We ran PBEsol on a free-standing 2D crystal of Bi1 Ge1 Sc1 Te4 (biaxially strained in plane by +1.5%) (remark: doubtful) and found that its EA is 4.92 eV. We ran PBEsol on a sheet of Ag2BrI (remark: doubtful) and found that its EA is 4.30 eV. We ran PBEsol on a free-standing 2D crystal of Mo1 S4 W1 and found that its EA is 4.01 eV. We ran HSE06@PBE on a free-standing 2D crystal of S2 Zr1 and found that its EA is 4.78 eV. When a free-standing 2D crystal of Hg6 S3 Se2 Te1 is calculated with SCAN (remark: doubtful), the EA is 4.93 eV. We ran r2SCAN on a free-standing 2D crystal of Mo1 S3 Se1 W1 (remark: doubtful) and found that its EA is 4.38 eV. When a free-standing 2D crystal of Mo1 S4 Sn1 is calculated with HSE12s, the EA is 5.96 eV. We ran HSEsol on a free-standing 2D crystal of Cl2 Zn1 (biaxially strained in plane by +1.5%) and found that its EA is 2.75 eV. We ran LDA on a free-standing 2D crystal of Se1 Sn1 (biaxially strained in plane by +3%) and found that its EA is 3.90 eV. We ran LDA on a free-standing 2D crystal of Hf3 S8 Ti1 (cell parameters taken from Hf3TiSe8) and found that its EA is 5.76 eV. When a free-standing 2D crystal of As2 Se3 (biaxially strained in plane by +1.2%) is calculated with r2SCAN, the EA is 4.60 eV. We ran HSE06 on a sheet of ZrSnSSe3 (+1% uniaxial strain in its plane, at right angles to a shortest lattice vector) and found that its EA is 5.74 eV. We ran sX-LDA on a free-standing 2D crystal of Bi1 Ge1 Sb1 Se4 (remark: doubtful) and found that its EA is 6.02 eV. When a free-standing 2D crystal of Mo1 O6 W1 (biaxially strained in plane by -0.8%) is calculated with r2SCAN (remark: doubtful), the EA is 7.05 eV. When a free-standing 2D crystal of Mo1 S3 Te1 W1 (biaxially strained in plane by +1.6%) is calculated with optB88-vdW (remark: doubtful), the EA is 4.95 eV. When a free-standing 2D crystal of Br3 Ga2 P3 Si2 is calculated with HSE06 (remark: doubtful), the EA is 3.54 eV. We ran r2SCAN on a free-standing 2D crystal of Br1 Cu2 I1 (remark: doubtful) and found that its EA is 3.19 eV. We ran r2SCAN on a sheet of Tl3Ga3Se4Te2 (remark: doubtful) and found that its EA is 4.53 eV. We ran PBEsol on a free-standing 2D crystal of Cl2 Nb1 Se2 and found that its EA is 4.19 eV. When a free-standing 2D crystal of S2 Ti1 (cell parameters taken from HfS2) is calculated with r2SCAN, the EA is 5.77 eV. We ran PBEsol on a free-standing 2D crystal of Ga1 In3 Te4 (uniaxially strained by +0.75% along a shortest lattice vector) (remark: doubtful) and found that its EA is 4.09 eV. When a free-standing 2D crystal of I3 Np1 is calculated with r2SCAN, the EA is 3.86 eV. We ran PBEsol on a free-standing 2D crystal of Se2 Zr1 and found that its EA is 5.20 eV. We ran r2SCAN on a free-standing 2D crystal of S2 Se2 Sn1 Zr1 (remark: doubtful) and found that its EA is 6.25 eV. When a free-standing 2D crystal of S4 Se1 Sn3 Te1 is calculated with PBEsol (remark: doubtful), the EA is 5.06 eV. When a sheet of C3NH5I (on the lattice of C3NH5Br) is calculated with r2SCAN+D3(BJ), the EA is 2.84 eV. When a free-standing 2D crystal of Se6 Sn2 Ti1 (biaxially strained in plane by +4%) is calculated with r2SCAN, the EA is 5.87 eV. We ran r2SCAN on a sheet of TiCl3 (+2% uniaxial strain along a shortest lattice vector) and found that its EA is 5.23 eV. When a free-standing 2D crystal of F1 I1 Pb1 (uniaxially strained in-plane by +2%, normal to a shortest lattice vector, remaining dimensions unchanged) is calculated with LDA, the EA is 4.59 eV. We ran PBEsol on a free-standing 2D crystal of Se2 Sn1 Zn1 (biaxially strained in plane by +3.6%) (remark: doubtful) and found that its EA is 4.51 eV. We ran rVV10 on a free-standing 2D crystal of F1 Tl1 and found that its EA is 2.46 eV. We ran sX-LDA on a sheet of Pb2SeTe (remark: doubtful) and found that its EA is 3.57 eV.